Calculated properties

1. bilayer of GaSe-type Ga2SSe (S-Ga-Ga-Se from the bottom) on HfS2 in AbC AccA stacking, site letters run upward, cations lowercase and anions uppercase, layers constrained to equal in-plane lattice constants: optB86b-vdW (remark: not checked against measurements) potential step ΔV (upper minus lower vacuum) 261.9 mV, interlayer shear mode of rigid layers 15.1 cm^-1, wavenumber of the rigid-layer breathing mode 30.5 cm^-1